DFT results

compound & symmetry & functional & result \\
\hline
LaSnF7 & P21 & DFT (r2SCAN) & electron density of states mass 0.94 m_e; effective density of conduction states at 300 K 2.3e+19 per cm³; distance to the next conduction band 0.39 eV; hole mass 22 m_e; hole density of states mass 18 m_e; effective density of valence states at 300 K 1.9e+21 per cm³ \\
MgSb$_2$O$_4$ & No. 135 & DFT (r2SCAN) & electron density of states mass 1.9 m_e; effective density of conduction states at 300 K 6.5e+19 per cm³; distance to the next conduction band 0.14 eV; hole mass 2.2 m_e; hole density of states mass 4.6 m_e; effective density of valence states at 300 K 2.4e+20 per cm³ \\
Na$_2$Ca$_3$PbO$_6$ & No. 12 & DFT (r2SCAN) & electron density of states mass 0.46 m_e; effective density of conduction states at 300 K 7.9e+18 per cm³; distance to the next conduction band 4.71 eV; hole mass 3.1 m_e; hole density of states mass 8.3 m_e; effective density of valence states at 300 K 6e+20 per cm³ \\
Li$_2$SnBr$_4$ & No. 12 & r2SCAN+rVV10 & electron density of states mass 0.48 m_e; effective density of conduction states at 300 K 8.5e+18 per cm³; distance to the next conduction band 1.12 eV; hole mass 0.85 m_e; hole density of states mass 3.1 m_e; effective density of valence states at 300 K 1.3e+20 per cm³ \\
CsHgIrF$_6$ & No. 149 & DFT (r2SCAN) & electron density of states mass 1.2 m_e; effective density of conduction states at 300 K 3.5e+19 per cm³; distance to the next conduction band 2.15 eV; hole density of states mass 42 m_e; effective density of valence states at 300 K 6.9e+21 per cm³; distance to the next valence band 0.00 eV \\
RbPdRu2O8 & C2/m & DFT (r2SCAN) & electron density of states mass 3.4 m_e; effective density of conduction states at 300 K 1.6e+20 per cm³; distance to the next conduction band of its spin 0.22 eV; hole mass 1.9 m_e; hole density of states mass 5.8 m_e; effective density of valence states at 300 K 3.5e+20 per cm³ \\
K$_4$Na$_2$TeO$_6$ & No. 14 & DFT (r2SCAN) & electron density of states mass 0.46 m_e; effective density of conduction states at 300 K 7.8e+18 per cm³; distance to the next conduction band 1.36 eV; hole mass 14 m_e; hole density of states mass 12 m_e; effective density of valence states at 300 K 1e+21 per cm³ \\
Na$_2$YReN$_4$ & No. 24 & DFT (r2SCAN) & electron density of states mass 0.94 m_e; effective density of conduction states at 300 K 2.3e+19 per cm³; distance to the next conduction band 0.94 eV; hole mass 3.3 m_e; hole density of states mass 7.1 m_e; effective density of valence states at 300 K 4.7e+20 per cm³ \\
RbNdMnTe$_3$ & No. 63 & r2SCAN+rVV10 & electron density of states mass 2.6 m_e; effective density of conduction states at 300 K 1.1e+20 per cm³; distance to the next conduction band of its spin 0.00 eV; hole mass 1.2 m_e; hole density of states mass 2.0 m_e; effective density of valence states at 300 K 6.9e+19 per cm³ \\
Rb$_2$KCaCl$_5$ & No. 71 & r2SCAN+rVV10 & electron density of states mass 0.49 m_e; effective density of conduction states at 300 K 8.7e+18 per cm³; distance to the next conduction band 1.15 eV; hole mass 2.4 m_e; hole density of states mass 9.0 m_e; effective density of valence states at 300 K 6.8e+20 per cm³ \\
Ba8H2As4O & I4/mmm & r2SCAN+rVV10 & electron density of states mass 0.38 m_e; effective density of conduction states at 300 K 5.8e+18 per cm³; distance to the next conduction band 0.13 eV; hole mass 0.54 m_e; hole density of states mass 1.1 m_e; effective density of valence states at 300 K 2.8e+19 per cm³ \\
AgZnGaSe3 & Cm & r2SCAN+rVV10 & electron density of states mass 0.11 m_e; effective density of conduction states at 300 K 8.8e+17 per cm³; distance to the next conduction band 1.85 eV; hole mass 0.75 m_e; hole density of states mass 1.9 m_e; effective density of valence states at 300 K 6.4e+19 per cm³ \\